First-principles data

formula & space group & system & functional & remark & result \\
\hline
Zn2Hg2S3Se & R3m & - & MACE-MPA-0 (machine-learned potential) & without LO-TO splitting & highest phonon wavenumber at q = 0 (without LO–TO splitting) 299 cm-1 \\
LuO7ScTi2 & #5 & - & SevenNet-l3i5 (machine-learned potential) & - & volume per atom 13.9 Å^3/atom \\
TaMoSe4 & P-6m2 & -2.25% biaxial strain in the (0001) plane, other dimensions held & LDA+SOC & - & DOS near EF (about ±0.2 eV) 0.423 states/eV per atom \\
GeSeSnTe & #160 & - & vdW-DF-cx & doubtful: it includes the strain energy of another functional's geometry & formation energy -0.25 eV per atom \\